Calculated properties

- single Hf-for-Ir substitution 0.8 Å under the terminating Si plane of IrSi(011), b < a < c setting: rev-vdW-DF2 signed vertical distance of Hf above the clean slab's top atoms -0.56 Å, Hf off-centering distance 0.39 Å, shortest Hf–Si distance 2.65 Å, shortest Hf–Ir distance 2.74 Å, Bader charge of the hafnium atom 1.51 e, max. host atom displacement 0.49 Å